First-principles data

Formula  System  Functional  Remark  Result
gas-phase reaction Al(CH3CH(CH3)O)(CH3)2 + Si(NH2)4 → Al(NHSi(NH2)3)(CH3CH(CH3)O)(CH3) + CH4  second reactant: a molecular model of an amino group; surface modeled: silicon nitride  PW6B95-D3(BJ)//ωB97X-D3(BJ)  not checked against measurements; the new group bends back onto the metal, which a surface may not allow  ΔH of reaction at 298 K -164.8 kJ/mol
gas-phase reaction GaCp + H2O → Ga(OH) + CpH  -  PBE0-D3(BJ)  not checked against measurements  enthalpy change of the reaction at 298 K 55.2 kJ/mol; reaction entropy at a temperature of 298 K and a pressure of 1 bar 29 J/(mol K)
the gas-phase reaction Si(CH3)3(N(CH3)2) + Si(OH)(OSiH3)3 → Si(CH3)3(OSi(OSiH3)3) + HN(CH3)2  second reactant: a molecular model of a lone silanol; surface modeled: silica  PBE0-D3(BJ)//ωB97X-D3(BJ)  not checked against measurements  ΔH of reaction at 298 K -75.4 kJ/mol
gas-phase reaction BiH2(NHMe) → BiH3 + HN=CH2  -  ωB97M-V//PBE0-D3(BJ)  not checked against measurements  enthalpy change of the reaction at 298 K 75.1 kJ/mol; ΔG (298 K, 1 bar) 33 kJ/mol; ΔG (500 K, 1 bar) 4 kJ/mol; ΔG (700 K, 1 bar) -24 kJ/mol
gas-phase reaction H2O + SiF(OSiH3)3 → HF + Si(OH)(OSiH3)3  second reactant: a molecular model of a fluoride; surface modeled: silica  PBE0-D3(BJ)//ωB97X-D3(BJ)  not checked against measurements  ΔH of reaction at 298 K 38.1 kJ/mol
the gas-phase reaction SiH3Cl + NH3 → SiH3(NH2) + HCl  -  PBE0-D3(BJ)  -  enthalpy change of the reaction at 298 K 46.3 kJ/mol; reaction entropy at a temperature of 298 K and a pressure of 1 bar 8 J/(mol K)
gas-phase ligand-exchange reaction CrO2Cl2 + Si2H6 → CrH(O)2Cl + SiH3SiH2Cl  -  PBE0-D3(BJ)//ωB97X-D3(BJ)  not checked against measurements; a species has a lower, rearranged form  ΔH of reaction at 298 K 5.7 kJ/mol
gas-phase reaction Hf(N(CH3)2)3Cp → Hf(N(CH3)2)2(CH3N)Cp + CH3  -  PBE0-D3(BJ)  not checked against measurements  molar reaction enthalpy at 298 K 323.9 kJ/mol; entropy change on reaction at a temperature of 298 K and a pressure of 1 bar 182 J/(mol K)
gas-phase reaction PtF6 → PtF5 + F  -  optB88-vdW//PBE0-D3(BJ)  not checked against measurements; spin-orbit coupling is treated only roughly  molar reaction enthalpy at 298 K 289.9 kJ/mol
the gas-phase reaction AlH2(CH3) → AlH(CH2) + H2  -  PBE0-D3(BJ)  not checked against measurements  molar reaction enthalpy at 298 K 280.0 kJ/mol; entropy change on reaction at a temperature of 298 K and a pressure of 1 bar 109 J/(mol K)
TiI4 + (CH3)3CNH2 → Ti((CH3)3CNH)I3 + HI (protonolysis, gas phase)  -  ωB97M-V//ωB97X-D3(BJ)  this method missed its lab check on transition metals' reaction enthalpies  ΔH of reaction at 298 K 17.0 kJ/mol; ΔG of reaction at 100 °C and 1 bar 18.5 kJ/mol; ΔG of reaction at 200 °C and 1 bar 19.2 kJ/mol; ΔG of reaction at 300 °C and 1 bar 19.8 kJ/mol; ΔG of reaction at 400 °C and 1 bar 20.3 kJ/mol
gas-phase reaction Al(CH3)3 + B(OH)(OSiH3)2 → Al(OB(OSiH3)2)(CH3)2 + CH4  second reactant: a molecular model of boron's hydroxyl; surface modeled: silica  PBE0-D3(BJ)//ωB97X-D3(BJ)  not checked against measurements; the new group bends back onto the metal, which a surface may not allow  ΔH of reaction at 298 K -157.8 kJ/mol
gas-phase ligand-exchange reaction Rh(CH2CHCH2)3 + SiH2I2 → Rh(CH2CHCH2)2I + SiH2ICH2CHCH2  -  ωB97M-V//ωB97X-D3(BJ)  not checked against measurements  ΔH of reaction at 298 K -16.9 kJ/mol; ΔG of reaction at 100 °C and 1 bar -28.7 kJ/mol; ΔG of reaction at 200 °C and 1 bar -30.8 kJ/mol; ΔG of reaction at 300 °C and 1 bar -32.7 kJ/mol; ΔG of reaction at 400 °C and 1 bar -34.4 kJ/mol
gas-phase abstraction Ti(N(CH3)2)4 + H → Ti(CH3NCH2)(N(CH3)2)3 + H2  -  PW6B95-D3(BJ)//ωB97X-D3(BJ)  the same calculation in ωB97M-V missed its lab check on transition metals' reaction enthalpies  ΔH of reaction at 298 K -73.9 kJ/mol
the gas-phase protolysis SiBr4 + CH3OH → SiBr3OCH3 + HBr  -  CCSD(T)//ωB97X-D3(BJ)  -  ΔH of reaction at 298 K -38.7 kJ/mol
homogeneous gas reaction in which MoCl4 oxidatively adds Si2H6 to afford Mo(SiH3)2Cl4  -  ωB97M-V//ωB97X-D3(BJ)  this method missed its lab check on transition metals' reaction enthalpies  ΔH of reaction at 298 K 108.7 kJ/mol; ΔG of reaction at 100 °C and 1 bar 176.7 kJ/mol; ΔG of reaction at 200 °C and 1 bar 194.6 kJ/mol; ΔG of reaction at 300 °C and 1 bar 212.3 kJ/mol; ΔG of reaction at 400 °C and 1 bar 229.7 kJ/mol
gas-phase reaction CH3CH2NHCH3 → CH3NH2 + C2H4  -  rev-vdW-DF2//PBE0-D3(BJ)  not checked against measurements  molar reaction enthalpy at 298 K 81.6 kJ/mol
gas-phase reaction cyclo[CH(SiH3)CHCHCHCH] → Cp + SiH3  -  rev-vdW-DF2//PBE0-D3(BJ)  -  molar reaction enthalpy at 298 K 283.0 kJ/mol
gas-phase reaction Hf(MeCp)2(CH3)2 + B(OH)(OSiH3)2 → Hf(OB(OSiH3)2)(MeCp)2(CH3) + CH4  second reactant: a molecular model of boron's hydroxyl; surface modeled: silica  r2SCAN-D4//ωB97X-D3(BJ)  not checked against measurements  ΔH of reaction at 298 K -198.5 kJ/mol
gas-phase reaction Zr(N(CH3)2)4 → ZrH(N(CH3)2)3 + CH3NCH2  -  ωB97M-V//PBE0-D3(BJ)  not checked against measurements  molar reaction enthalpy at 298 K 184.4 kJ/mol
the gas-phase protolysis Rh(Me-amd)(CO)2 + HCOOH → Rh(HCOO)(CO)2 + HMe-amd  HMe-amd: N,N'-dimethylacetamidine, Me-amd: N,N'-dimethylacetamidinate  ωB97M-V//ωB97X-D3(BJ)  this method missed its lab check on transition metals' reaction enthalpies  ΔH of reaction at 298 K 10.3 kJ/mol; ΔG of reaction at 100 °C and 1 bar 8.6 kJ/mol; ΔG of reaction at 200 °C and 1 bar 7.1 kJ/mol; ΔG of reaction at 300 °C and 1 bar 5.5 kJ/mol; ΔG of reaction at 400 °C and 1 bar 3.6 kJ/mol
gas-phase reaction Al(CH3CH(CH2)CH3)2(acac) → Al(CH3C(O)CHC(CH2)O)(CH3CH(CH2)CH3) + CH3CH(CH3)CH3  acac: acetylacetonate  r2SCAN+rVV10//PBE0-D3(BJ)  not checked against measurements  molar reaction enthalpy at 298 K 100.0 kJ/mol
gas-phase reaction Ru(dmpd)2 → Ru(dmpd) + dmpd  dmpd: 2,4-dimethylpentadienyl  optB88-vdW//PBE0-D3(BJ)  not checked against measurements  molar reaction enthalpy at 298 K 434.6 kJ/mol
gas-phase ligand-exchange reaction MoO2I2 + SiH2Cl2 → MoO2ClI + SiH2ClI  -  CCSD(T)//ωB97X-D3(BJ)  not checked against measurements  ΔH of reaction at 298 K 23.5 kJ/mol